Simulation summary

Compound, Case, Method, Remark, Shift on doping of the fourth-lowest level into which the valence band edge splits [eV], Spectral weight of the fourth-lowest level into which the valence band edge splits [%]
"c-SrTiO3:F (Pm-3m) with F_O on 4.17% of O sites, 2.1×10²¹ cm⁻³", "periodic dopants in the neutral charge state, lattice vectors of the r2SCAN-relaxed undoped host, spin-orbit effects omitted", LAK on r2SCAN geometries, not checked against measurements; forms that distort the whole host were lower, 0.006, 33